## Pb2ZrTiO6 [Pmm2], F substituting for O (next to 2 Ti), 1 in 24
r2SCAN meta-GGA results
remark: doubtful
net spin moment of the cell: 0.964 μB